Calculated properties

Formula  Case  Theory  Remark  Thermodynamic charge-state transition energy (+1/-1) from the valence band top of GaAs [eV]
interstitial H close to the interface of Al2O3 on the As-terminated (001) surface of GaAs  7.3 Å into the GaAs from interface 2, the lower As-terminated (001) face of GaAs against Al2O3, bonded to 1 As + 1 Ga at charge +1, bonded to 1 Ga at charge -1  HISS  one site in one model; its depth differs with its charge; the same calculation in HSE06 missed its lab check  1.07